| crystal | system | theory | saddle-point distance R(Si···P) of the bond formed in the reaction [angstrom] | saddle-point distance R(H···In) of the bond formed in the reaction [angstrom] | TS bond length of the scissile Si-H bond [angstrom] | lower bound on the imaginary frequency of the transition state [1/cm] |
|---|---|---|---|---|---|---|
| clean InP(110) slab | reaction SiH4(g) → SiH3* + H* (dissociative adsorption; SiH3 goes to the P atom and H to the In atom) at two bonded surface atoms (bare In and bare P), 1.47 nm² cell | r2SCAN+rVV10 | 2.58 | 1.97 | 1.69 | 336 |